DFT results

When gaseous NS⁻ (triplet, anion of: nitrogen monosulfide) is calculated with ωB97X-D3(BJ), the q$_{Hirshfeld}$(N) is -0.51 e, the q$_{Hirshfeld}$(S) is -0.49 e, the Hirshfeld ρ$_s$(N) is 1.21 and the Hirshfeld ρ$_s$(S) is 0.79.
When the decomposition of adsorbed Si(CH$_3$)$_2$(OC(CH$_3$)(CHC(CH$_3$)(O))) to adsorbed acetylacetonate and adsorbed Si(CH$_3$)$_2$ on Ir(111) (acac: acetylacetonate) is calculated with RPBE//rev-vdW-DF2, the activation energy (E$_a$) relative to the adsorbed reactant state is 0.68 eV.
We ran hybrid DFT (HSE06) on Cu on Si's site in zinc-blende SiGe (F-43m) (an ordered alloy, charge 0, spin 1/2, about Cs symmetry, nucleus: Cu with 4 Ge at 2.33 to 2.39 Å, part of the defect, 2.39 Å from the atom with the most spin) (remark: transition-metal guests' couplings missed their lab check; not the lowest state that a search found; not HSE06's ground state; probably depends on the cell's size; a mean over unlike nuclei or directions; sensitive to the k-mesh; rough, as it's sensitive to the k-mesh; the orbital term is left out, and may be large) and found that its dipolar ⁶³Cu hyperfine coupling A$_{dip}$ (A∥ = A$_{iso}$ + 2A_dip) is 52.3 MHz.
When (1-ethyl-1,4-cyclohexadiene)(ethylbenzene)ruthenium adsorbed on a full inhibitor layer of butylphosphonic acid (bound by BuPO3H2 → PC4H10O3* + ½ H2; 5.7 per nm²) on bare Ru(0001) (1.57 nm² cell, gas at 10 Pa) is calculated with transition-state theory on rev-vdW-DF2//r2SCAN+rVV10 (remark: not checked against measurements; crowded by its periodic images; the reference layer relaxed to a lower form; with estimated vibrations), the base-10 logarithm of the equilibrium fractional coverage of the intact adsorbate at 250 °C, without reactions is -9.4.
When polar orthorhombic (Pca21) ZrO2 with Ti on 6.25% of the cation sites ((111) film at +2% biaxial strain, one quasi-random Zr30Ti2O64 cell) is calculated with DFT-LDA (remark: not checked against measurements), the lattice parameter a is 5.255 Å, the unit-cell parameter b is 5.032 Å and the unit-cell parameter c is 5.040 Å.
We ran hybrid DFT (HSE06) on hydrogen interstitial near the heterointerface of an amorphous Al$_2$O$_3$ film on amorphous InGaZnO$_4$ (depth of 2.1 Å in amorphous InGaZnO$_4$ from interface 1, 1 O neighbor(s) in charge state +1, 1 Zn neighbor(s) in charge state -1) (remark: one site in one model; one charge is only metastable; this method missed its lab check; includes rebonding) and found that its mass-weighted displacement ΔQ between charge states +1 and -1 is 23.1 amu^½ Å.
We ran LAK on r2SCAN geometries on an O atom (bonded to 4 In; 3.58 Å from the defect) at interstitial H (charge -1; as a hydroxyl; nearest metals In at 2.5 Å, In at 2.5 Å, In at 2.8 Å, In at 3.0 Å and In at 3.1 Å) in amorphous In-Ga oxide (In:Ga = 3:1) (remark: such values missed their lab check; a learned potential made the glass; it may ionize in a larger cell; metals trap two of the electrons, and in HSE06 such forms are almost never as stable as charge +1; includes a lasting rearrangement of the glass) and found that its NQCC C_Q for ¹⁷O is 2.89 MHz.
We ran DFT (r2SCAN) on an ordered alloy formed by replacing 1 out of every 16 Si atoms with Te in Si (Fd-3m, #227) (cell formula Si$_{15}$Te, SG F-43m, charge 0, shear plane (111), shear direction [11-2], other σ$_{ij}$ = 0) and found that its separation of the neighboring silicon atoms pulled apart most when sheared to 14% strain is 2.354 Å, its separation of the neighboring silicon atoms pulled apart most when sheared to 17.5% strain is 2.364 Å, its separation of the neighboring silicon atoms pulled apart most when sheared to 21% strain is 2.373 Å, its separation of the neighboring silicon atoms pulled apart most when sheared to 24.5% strain is 2.384 Å, its separation of the neighboring silicon atoms pulled apart most when sheared to 28% strain is 2.395 Å and its separation of the neighboring silicon atoms pulled apart most when sheared to 31.5% strain is 2.405 Å.
When the reaction 22/5 Al3Sc(s) + ScCp2Cl(g) → 33/10 Al4C3(s) + 0.03333 Sc2C3(s) + 1/3 ScCl3(s) + 5 ScH2(s) is calculated with r2SCAN+rVV10//rev-vdW-DF2 (remark: this method missed its lab check, putting depositions too far uphill), the ΔE$_{el}$ for the reaction is -7.92 eV, the thermodynamic driving force as ΔG of reaction at 200 °C, each gas at 1 bar is -7.25 eV, the thermodynamic driving force as ΔG of reaction at 300 °C, each gas at 1 bar is -6.87 eV and the thermodynamic driving force as ΔG of reaction at 400 °C, each gas at 1 bar is -6.50 eV.
When one H2 molecule in a-Nb$_2$O$_5$ (static geometry at the minimum-energy site of one simulation cell, centre 2.46 Å from the closest atom of the guest-free glass, closest contact H···Nb = 2.46 Å) is calculated with r2SCAN+rVV10 (remark: a learned potential made the glass), the molecular Bader charge is 0.02 e, the bond distance within the molecule is 0.754 Å, the max. glass-atom displacement is 0.14 Å and the E$_{strain}$ (glass) is 0.04 eV.
We ran harmonic transition-state theory on optB88-vdW//rev-vdW-DF2 on the reaction HBr* → Br* + H* on Si-terminated C54-TiSi2(111) precovered with 8.8 Br per nm² (1.36 nm² cell) (remark: the same calculation in rev-vdW-DF2 missed its lab check on clean surfaces' barriers; the layer has a lower arrangement that the search missed; the surface itself rearranges; the layer rearranges into a higher form than its reference, and a lower one may exist; the search may have missed a lower arrangement of the layer; may include a further rebuilding of the surface; the layer is metastable) and found that its base-10 logarithm of the reaction probability per incident gas molecule at 300 °C, if not blocked by the layer is -7.4.
When cobalt impurity at the CSL Σ5 (310)[001] symmetric tilt boundary in fcc copper (most compressed Cu substitutional site, solute coverage 1/0.81 nm⁻²) is calculated with DFT (r2SCAN) (remark: this method missed its lab check), the energy change on moving the solute from a substitutional site in bulk Cu to the segregation site is 0.15 eV.